crystal & system & method & length of the breaking Cu-O bond in the transition state [Å] & magnitude of the imaginary frequency at the transition state in the rigid-slab approximation [1/cm] & net adsorbate charge at the transition state from Bader analysis [e] & zero-point energy contribution to the forward activation barrier [eV] \\
\hline
the reaction Cu(acac)* → Cu* + acac* on Al/Cu-terminated η2-CuAl(001) (axes b < c < a) & acac: acetylacetonate & rev-vdW-DF2 & 3.33 & 49 & -1.70 & 0.01 \\